First-principles data

Crystal	Symmetry	Theory	Remark	Result
AgIn2AsSe2	I-4m2	r²SCAN+D3(BJ)-ATM	-	volume 27.9 Å³ per atom
Y2InSn2	P4/mbm	HISS	doubtful	density of states within about 0.2 eV of the Fermi level 0.504 states/eV per atom